Computed values

## O8TaTi2V (Pmmm), constrained to the TaTi2NbO8 lattice
DFT-PBEsol results
net magnetic moment: 0.1 μB per atom

## Ni3PtSn4 (R3m)
DFT (r2SCAN) results
theoretical band gap: 0.0 eV